DFT results

Within r2SCAN meta-GGA, MgNi6Al5 [Immm] is found to have an unscreened free-carrier plasma energy ħω_p of 6.48 eV, an unscreened plasma energy (minimum over polarisation directions) of 6.17 eV, a first (lowest) plasmon energy of 17.70 eV, a localized surface plasmon resonance quality factor −ε1/ε2 at 633 nm of 0.01, a percentage of solar radiation absorbed by an opaque slab of 37 % and a luminous transmittance of a 10 nm thick film of 42 %.
Within r2SCAN meta-GGA, Ca3Al4Si2 [C2/m] is found to have an unscreened free-carrier plasma energy ħω_p of 3.06 eV, an unscreened plasma energy (minimum over polarisation directions) of 2.76 eV, a first (lowest) plasmon energy of 13.25 eV, a percentage of solar radiation absorbed by an opaque slab of 55 %, a luminous transmittance of a 10 nm thick film of 26 % and a hyperbolic bandwidth of 0.00 eV.
Ca5Mg6 [C2/m] was studied in r2SCAN meta-GGA, where its unscreened free-carrier plasma energy ħω_p equals 3.89 eV, its unscreened plasma energy (minimum over polarisation directions) equals 3.67 eV, its first (lowest) plasmon energy equals 9.68 eV, its localized surface plasmon resonance quality factor −ε1/ε2 at 633 nm equals 1.6, its percentage of solar radiation absorbed by an opaque slab equals 23 % and its luminous transmittance of a 10 nm thick film equals 44 %.
V2Ni5Ir2 [P-1] was studied in r2SCAN meta-GGA, where its unscreened free-carrier plasma energy ħω_p equals 2.90 eV, its unscreened plasma energy (minimum over polarisation directions) equals 2.49 eV, its first (lowest) plasmon energy equals 23.24 eV, its localized surface plasmon resonance quality factor −ε1/ε2 at 633 nm equals 0.02, its percentage of solar radiation absorbed by an opaque slab equals 32 % and its luminous transmittance of a 10 nm thick film equals 9 %.